Formula & Case & Functional & Result \\
\hline
solid Zr(C9H18N2O)2 (C9H18N2O has SMILES CC1(C)C[N-]CCOCC[N-]C1) & molecular solid crystallizing in P21/c, primitive cell containing 4 formula units & rev-vdW-DF2 & average Zr-N bond distance 2.106 Å; average Zr-O bond distance 2.555 Å; shortest intermolecular H···H distance 2.07 Å; shortest C···H contact between neighbouring molecules 2.76 Å; shortest O···H contact between neighbouring molecules 2.57 Å \\
solid Zr(C14H25N2)2(NEt2)2 (C14H25N2 has SMILES CC(=NC1CCCCC1)[N-]C1CCCCC1) & molecular solid crystallizing in P21/c, primitive cell containing 4 formula units & rev-vdW-DF2 & average Zr-N bond distance 2.235 Å; shortest intermolecular H···H distance 2.04 Å; shortest C···H contact between neighbouring molecules 2.73 Å; shortest intermolecular C···C distance 3.56 Å \\